Relaxed structures from a DFT study of the gas-phase protolysis Ir(acac)(CO)2 + CH3CH(CH3)OH → Ir(CH3CH(CH3)O)(CO)2 + Hacac; Hacac: acetylacetone (enol), acac: acetylacetonate

They can include metastable forms and fragments. Learned potentials proposed many of the starting structures.

A free molecule (5 C, 7 H, 1 Ir and 3 O atoms, singlet), relaxed in ωB97X-D3(BJ):
16
pbc="F F F"
Ir 1.456 0.757 0.816
C -1.325 0.494 -1.195
H -0.927 1.355 -1.752
H -2.276 0.19 -1.66
H -1.529 0.812 -0.158
C -0.326 -0.656 -1.204
H -0.148 -0.969 -2.249
C -0.808 -1.859 -0.403
H -1.001 -1.563 0.641
H -1.74 -2.264 -0.829
H -0.048 -2.654 -0.407
O 0.94 -0.233 -0.7
C 1.811 2.482 1.316
O 2 3.585 1.569
C 1.85 0.404 2.563
O 2.072 0.117 3.652

The reactants' complex (10 C, 15 H, 1 Ir and 5 O atoms, singlet), relaxed in ωB97X-D3(BJ):
31
pbc="F F F"
Ir 0.721 1.079 -1.747
C 2.059 -3.007 -1.167
H 1.134 -3.504 -1.497
H 2.758 -3.018 -2.017
H 2.492 -3.562 -0.326
C 1.741 -1.578 -0.81
O 1.279 -0.883 -1.776
C 1.95 -1.121 0.501
H 2.351 -1.832 1.223
C 1.661 0.169 0.96
C 1.862 0.524 2.407
H 2.432 1.462 2.476
H 0.871 0.702 2.854
H 2.378 -0.27 2.962
O 1.191 1.123 0.24
C 0.281 1.001 -3.541
O 0.011 0.934 -4.651
C 0.24 2.863 -1.698
O -0.051 3.969 -1.65
C -1.842 -0.832 0.694
H -2.644 -1.496 0.332
H -1.116 -0.707 -0.127
H -1.335 -1.324 1.537
C -2.406 0.522 1.121
H -3.154 0.361 1.916
C -3.067 1.261 -0.039
H -3.447 2.238 0.293
H -3.906 0.678 -0.452
H -2.338 1.425 -0.851
O -1.403 1.33 1.74
H -0.704 1.494 1.09
